DFT results

crystal & case & theory & remark & result \\
\hline
homogeneous gas reaction in which CuCl oxidatively adds H2 to afford CuH2Cl & - & r2SCAN-D4//ωB97X-D3(BJ) & the same calculation in ωB97M-V missed its lab check on activation energies & activation enthalpy at 298 K relative to the separated reactants on the triplet surface 251.2 kJ mol⁻¹ \\
isolated system of one neutral beryllium atom and one neutral oxygen atom & lowest state found, E(AB) − E(A) − E(B) & scalar-relativistic r2SCAN & not checked against measurements & pair interaction energy at an interatomic distance of 0.25 Å 514.5 eV; pair interaction energy at an interatomic distance of 0.3 Å 340.9 eV; pair interaction energy at an interatomic distance of 0.35 Å 236.5 eV; pair interaction energy at an interatomic distance of 0.4 Å 171.1 eV; pair interaction energy at an interatomic distance of 0.45 Å 128.7 eV; pair interaction energy at an interatomic distance of 0.5 Å 100.1 eV \\
amorphous In-Ga-Zn-O (In:Ga:Zn = 2:1:1) & In atom (bonded to 5 O at 2.06 to 2.22 Å), quenched structure 7, no defects & r2SCAN meta-GGA & such values missed their lab check, which had only other elements; a learned potential made the glass & ¹¹⁵In quadrupole coupling C_Q (eQV_zz/h) -160 MHz; electric field gradient asymmetry parameter 0.58 \\
monoclinic Hf0.5Zr0.5O2 (P21/c) missing 3.12% of its O atoms, with the resulting vacancies uncompensated & no applied stress, one SQS realization with cell contents Hf16Zr16O62 & HSE06 hybrid DFT & not checked against measurements & shortest pseudocubic lattice parameter 5.133 Å; intermediate pseudocubic lattice parameter 5.187 Å; longest pseudocubic lattice parameter 5.298 Å \\
an extra Na atom in amorphous SiO2 of low density & charge +1, Fermi level at mid-gap, mean over cells' lowest sites & r2SCAN meta-GGA & not checked against measurements; the glass is a bond-switching model & solution energy referenced to bulk Na -1.67 eV; solution energy referenced to the isolated Na atom -2.75 eV \\
exchange reaction RuCl2(CO)3(g) + BH3(g) → RuHCl(CO)3(g) + BH2Cl(g) & - & CCSD(T)//ωB97X-D3(BJ) & not checked against measurements; its basis overbinds saddles with such heavy atoms, so the barrier is probably too low & singlet TS enthalpy at 298 K with respect to the isolated reactants (step 2 of 2) -108.9 kJ mol⁻¹ \\
wurtzite AlN co-doped with Zn (25% of cation sites) and Zr (25% of cation sites) & no applied stress, one SQS realization with cell contents Al24Zn12Zr12N48 & DFT-LDA & the same calculation in r2SCAN+rVV10 missed its lab check & squared thickness-mode coupling factor k_t² 19.7 % \\
wurtzite GaN & Si incorporated on the Ga sublattice complexed with interstitial H, charge 0, Cs symmetry, local vibrational mode: the 11th highest of 11, in a phonon gap & r2SCAN meta-GGA & - & mode kinetic energy fraction on the defect Si 0.51; fraction of the mode's kinetic energy on a Ga atom 1.93 Å from the defect's H atom 0.05; proportion of the vibrational mode's kinetic energy carried by an N neighbour 1.82 Å away from the Si of the defect (greatest share of 3 such neighbours) 0.05; fraction of the mode's kinetic energy on a Ga atom 1.94 Å from the defect's H atom 0.04; proportion of the vibrational mode's kinetic energy carried by an N neighbour 1.82 Å away from the Si of the defect (2nd greatest share of 3 such neighbours) 0.04; mode kinetic energy fraction on N at 1.82 Å from the defect Si atom (3rd highest value among 3 such neighbors) 0.03 \\